First-principles data

SiHCH₃(ads) → SiCH₃(ads) + H(ads) on HfSi(210) (Si termination, b < c < a setting) | harmonic transition-state theory on r2SCAN+rVV10//rev-vdW-DF2 (remark: the same calculation in rev-vdW-DF2 missed its lab check on barriers) | log10 of the forward rate constant in s⁻¹ at 200 °C: 7.9 | log10 of the forward rate constant in s⁻¹ at 300 °C: 8.9 | log10 of the forward rate constant in s⁻¹ at 400 °C: 9.6 | log10 of the reverse rate constant in s⁻¹ at 300 °C, per site at unit coverages: 12.6
carbon solute at the Σ3[11̄0](111) symmetrical tilt grain boundary in body-centered cubic tantalum, most stable interstitial site, solute coverage of 1 atom per 0.76 nm² | r²SCAN (remark: this method missed its lab check) | solute binding energy relative to an interstitial site in bulk Ta, negative if bound: -0.82 eV
indium phosphide (InP) (space group F4̄3m), Te substituting for P at the In core of a 90° Shockley partial, Burgers vector 1/6⟨112⟩, line along ⟨110⟩, glide plane (111), core structure: glide set, with the double-period reconstruction, one defect per 16.7 Å of line | r²SCAN | nearest-neighbor distance of Te in bulk, q = +1: 2.86 Å | Lowdin charge of Te, bulk defect in charge state +1: 0.07 e
the aqueous cleavage of the Si-Si bond of Si(SiH3)(OH)2-SiH3 (a cluster model of silicon) by HF2⁻, 4 further explicit waters, etchant at 1 mol/L, associative path | ωB97M-V/C-PCM//B3LYP-D4 (remark: this method missed its lab check) | Gibbs free energy of association of the separated reactants into the reactant complex at 25 °C: 8.8 kJ/mol | Gibbs free energy of the first transition state (Si-F bond formation and H transfer) relative to the separated reactants at 25 °C: 42.7 kJ/mol | free energy of intermediate 1 (adduct) at 25 °C with respect to the separated reactants: 22.8 kJ/mol | Gibbs energy ΔG at 25 °C of transition state 2 (2 hydrogen transfers) referenced to infinitely separated reactants: 37.8 kJ/mol | ΔG of the second intermediate vs. separated reactants (adduct, 25 °C): 31.3 kJ/mol | Gibbs energy of the third transition state relative to the separated reactants, Si-Si breaks, 25 °C: 41.5 kJ/mol